First-principles data

phonons alone in r²SCAN, at 300 K predicts that Nb4GaC2 [P6_3/mmc] (spin-orbit: if heavy) has a phonon-limited resistivity at 300 K of 20.89 μΩ cm and a mean free path of electrons at 300 K in r2SCAN, with any correction for spin-orbit coupling of 11.6 nm. phonons alone in PBEsol, with the spins held in order, at 300 K gives FeNi7 [P4/mmm] a phonon-limited resistivity at 300 K of 2.03 μΩ cm and a phonon-limited mean free path of electrons at 300 K of 69.5 nm. phonons alone in r²SCAN, at 300 K predicts that ordered TiGe0.5Si1.5 [Amm2] (spin-orbit: if heavy) has a phonon-limited resistivity at 300 K of 18.78 μΩ cm and a mean free path of electrons at 300 K in r2SCAN, with any correction for spin-orbit coupling of 13.6 nm. phonons alone in r²SCAN, at 300 K predicts that ordered YMg0.5Zn1.5 [P-3m1] (spin-orbit: if heavy) has a phonon-limited resistivity at 300 K of 33.92 μΩ cm and a mean free path of electrons at 300 K in r2SCAN, with any correction for spin-orbit coupling of 4.1 nm. phonons alone in r²SCAN, at 300 K gives Sc3AlB4 [P-6m2] (spin-orbit: if heavy) a phonon-limited resistivity at 300 K of 23.11 μΩ cm and a mean free path of electrons at 300 K in r2SCAN, with any correction for spin-orbit coupling of 5.6 nm. the Boltzmann equation for a metal (on r²SCAN's electron-phonon coupling, with PBEsol's spin-orbit correction) predicts that Ni4InSb [P-6m2] (spin-orbit: if heavy) has a phonon-limited resistivity at 300 K of 22.95 μΩ cm, a phonon-limited resistivity at 300 K along the best direction in r2SCAN, with any correction for spin-orbit coupling of 18.97 μΩ cm, a ratio of the highest to the lowest resistivity by direction in r2SCAN, with any correction for spin-orbit coupling of 2.09, a mean free path of electrons at 300 K in r2SCAN, with any correction for spin-orbit coupling of 4.7 nm, a Drude lifetime of the electrons at 300 K in r2SCAN, with any correction for spin-orbit coupling of 9.9 fs and a resistivity at 300 K of a square wire 8 nm wide in r2SCAN, with any correction for spin-orbit coupling of 26.9 μΩ cm. phonons alone in r²SCAN, at 300 K predicts that Zr2MoIn [Fm-3m] (spin-orbit: if heavy) has a phonon-limited resistivity at 300 K of 35.39 μΩ cm and a mean free path of electrons at 300 K in r2SCAN, with any correction for spin-orbit coupling of 5.1 nm. the Boltzmann equation for a metal (on r²SCAN's electron-phonon coupling, with PBEsol's spin-orbit correction) gives titanium tin carbide MAX phase [P6_3/mmc] (spin-orbit: if heavy) a phonon-limited resistivity at 300 K of 14.30 μΩ cm, a phonon-limited resistivity at 300 K along the best direction in r2SCAN, with any correction for spin-orbit coupling of 11.33 μΩ cm, a ratio of the highest to the lowest resistivity by direction in r2SCAN, with any correction for spin-orbit coupling of 2.66, a mean free path of electrons at 300 K in r2SCAN, with any correction for spin-orbit coupling of 9.8 nm, a Drude lifetime of the electrons at 300 K in r2SCAN, with any correction for spin-orbit coupling of 16.3 fs and a resistivity at 300 K of a square wire 8 nm wide in r2SCAN, with any correction for spin-orbit coupling of 20.7 μΩ cm.